First-principles data

When a Si dangling bond (backed by two Si and one Ge, a model of the Pb1 centre) with B in place of the Si near the interface of SiO2 on Si0.75Ge0.25(001) strained to the silicon lattice (distance from interface 1 into the Si0.75Ge0.25: 1.0 Å) is calculated with r2SCAN meta-GGA (remark: one site in one model; one charge is only metastable; the same calculation in HSE06 missed its lab check), the trap energy ET − EV for the 0/-1 transition, with respect to the Si0.75Ge0.25 valence band is 0.64 eV.